gas-phase reaction YCl2(hmds) → YCl2 + hmds, hmds: bis(trimethylsilyl)amido | ωB97M-V//PBE0-D3(BJ) (remark: not checked against measurements) | BDE at 298 K: 505.1 kJ/mol | Gibbs free energy of reaction at 298 K and 1 bar: 440 kJ/mol | Gibbs free energy of reaction at 500 K and 1 bar: 393 kJ/mol | Gibbs free energy of reaction at 700 K and 1 bar: 346 kJ/mol
gas-phase reaction Mg(acac)2(PH3) → Mg(acac)2 + PH3, acac: acetylacetonato | CCSD(T)//PBE0-D3(BJ) (remark: not checked against measurements; a ligand is only loosely held) | BDE at 298 K: 10.4 kJ/mol
the gas-phase reaction MgCp(OH) → MgCp + OH | CCSD(T)//PBE0-D3(BJ) (remark: not checked against measurements) | BDE at 298 K: 455.6 kJ/mol
the gas-phase reaction Ge(SMe)4 → Ge(SMe)3 + SMe | CCSD(T)//PBE0-D3(BJ) (remark: not checked against measurements) | BDE at 298 K: 306.1 kJ/mol
the gas-phase reaction TaF4(NEt2) → TaF4 + NEt2 | CCSD(T)//PBE0-D3(BJ) (remark: not checked against measurements) | BDE at 298 K: 369.5 kJ/mol
gas-phase reaction PH2F → PH2 + F | CCSD(T)//PBE0-D3(BJ) | BDE at 298 K: 457.3 kJ/mol
gas-phase reaction FeCpMe(CO)2 → FeCpMe(CO) + CO | ωB97M(2)//PBE0-D3(BJ) (remark: this method missed its lab check; far from the other functionals) | BDE at 298 K: 282.5 kJ/mol
gas-phase reaction Ir(C5Me5)(CO)2 → Ir(C5Me5)(CO) + CO | ωB97M(2)//PBE0-D3(BJ) (remark: not checked against measurements; a ground state's spin is unsure) | BDE at 298 K: 288.5 kJ/mol